Computed values

Crystal	Symmetry	System	Method	Remark	Result
gas-phase ligand-exchange reaction Ni(CH2CHCH2)2 + Si2H6 → NiH(CH2CHCH2) + CH2CHCH2SiH2SiH3	-	-	transition-state theory with Eckart tunneling on PBE0-D3(BJ)//ωB97X-D3(BJ)	not checked against measurements	decadic logarithm of the reaction rate constant in cm³ per molecule per second at 100 °C in the high-pressure limit -26.8; decadic logarithm of the reaction rate constant in cm³ per molecule per second at 200 °C in the high-pressure limit -22.6; decadic logarithm of the reaction rate constant in cm³ per molecule per second at 300 °C in the high-pressure limit -20.3; decadic logarithm of the reaction rate constant in cm³ per molecule per second at 400 °C in the high-pressure limit -19.2
bare anatase TiO2(101) slab	-	etch step CH2F2(g) → CH2F (on 1 O and 1 Ti) + F (on 1 Ti) (CH2F2 breaking its C-F bond), supercell cross-section 1.16 nm²	r2SCAN+rVV10	not checked against measurements	E_ads = E(surface + reactant) − E(surface) − E(reactant) -0.59 eV; E(product) − E(separated reactants) -1.39 eV
amorphous Ga-Zn oxide (Ga:Zn = 2:1)	-	Zn atom (bonded to 3 O and 1 H; to 3 O without the defect; 1.69 Å from the defect) at interstitial H (charge -1; as H on metal; nearest metals Zn at 1.6 Å, Zn at 1.7 Å, Zn at 2.4 Å, Zn at 2.8 Å and Ga at 3.5 Å)	LAK on r2SCAN geometries	such values missed their lab check; a learned potential made the glass; usually not the lowest form at this charge; includes a lasting rearrangement of the glass	⁶⁷Zn C_Q 19.2 MHz
gallium(III) nitride (GaN)	P63mc, #186	ordered alloy with Sc substituting for 1 of 4 Ga atoms, wurtzite-type, uncharged Ga3ScN4 cell in space group P3m1 with full (0001) monolayers of Sc, [0001] tensile loading with all other stresses relaxed to zero	RPBE	not checked against measurements; earlier instabilities weren't tested	ideal tensile strength (ITS, first local maximum in true stress) 23.6 GPa; engineering strain corresponding to the ideal tensile strength 13.8 %; change in ideal tensile strength relative to the pure host -9.8 %